First-principles data

Formula  Symmetry  Functional  Remark  Formation energy [eV/atom]
Sc3CoAl3SiGe  P-6  SCAN  doubtful: it includes the strain energy of another functional's geometry  -0.78